r2SCAN run on A15 Nb3Ir finished: colour CIELAB (L*) = 84, colour CIELAB (a*) = -2, colour CIELAB (b*) = 2, colour CIELAB (C*) = 3